DFT results

1. orthorhombic In₄GaP₄Sb [Imm2], pressure: 4.5 GPa: r2SCAN volume 24.7 Å^3/atom